We ran HSE06 with spin–orbit coupling on the Si/GeSn (Sn fraction 0.0625) interface, coherently strained to (001)-oriented Si0.835Ge0.165 and found that its electron barrier from the first layer into the second is 0.454 eV, its hole barrier from the first layer into the second is -1.11 eV, its calculated first layer's gap is 1.02 eV and its calculated second layer's gap is 0.361 eV.
When the InAlAs (In fraction 0.5)/InAlAs (In fraction 0.0625) interface, coherently strained to (001)-oriented InP is calculated with HSE06 with spin–orbit coupling, the electron barrier from the first layer into the second is 0.156 eV, the hole barrier from the first layer into the second is 0.0740 eV, the calculated first layer's gap is 1.43 eV and the calculated second layer's gap is 1.66 eV.
When GaSb/In0.3125Al0.6875As on In0.625Al0.375As(001) is calculated with HSE06 with spin–orbit coupling, the electron barrier from the first layer into the second is -0.142 eV, the hole barrier from the first layer into the second is 1.07 eV, the calculated first layer's gap is 0.688 eV and the calculated second layer's gap is 1.62 eV.
When the In0.1875Ga0.8125As0.6875Sb0.3125/AlAsSb (Sb fraction 0.4375) interface, coherently strained to (001)-oriented InP is calculated with HSE06 with spin–orbit coupling, the electron barrier from the first layer into the second is 0.579 eV, the hole barrier from the first layer into the second is 0.405 eV, the calculated first layer's gap is 0.569 eV and the calculated second layer's gap is 1.55 eV.
We ran HSE06 with spin–orbit coupling on the In0.1875Ga0.8125As0.0625Sb0.9375/AlGaSb (Al fraction 0.6875) interface, coherently strained to (001)-oriented GaSb and found that its electron barrier from the first layer into the second is 0.621 eV, its hole barrier from the first layer into the second is 0.335 eV, its calculated first layer's gap is 0.380 eV and its calculated second layer's gap is 1.34 eV.
When the InGaAs (In fraction 0.5625)/In0.375Al0.625As0.875Sb0.125 interface, coherently strained to (001)-oriented InP is calculated with HSE06 with spin–orbit coupling, the electron barrier from the first layer into the second is 0.677 eV, the hole barrier from the first layer into the second is 0.119 eV, the calculated first layer's gap is 0.601 eV and the calculated second layer's gap is 1.40 eV.
We ran HSE06 with spin–orbit coupling on the InAsP (P fraction 0.5)/InP interface, coherently strained to (001)-oriented InP and found that its electron barrier from the first layer into the second is 0.232 eV, its hole barrier from the first layer into the second is 0.318 eV, its calculated first layer's gap is 0.834 eV and its calculated second layer's gap is 1.38 eV.
We ran HSE06 with spin–orbit coupling on the SiGe (Ge fraction 0.96875)/SiGe (Ge fraction 0.375) interface, coherently strained to (110)-oriented Si and found that its electron barrier from the first layer into the second is -0.0623 eV and its calculated second layer's gap is 0.795 eV.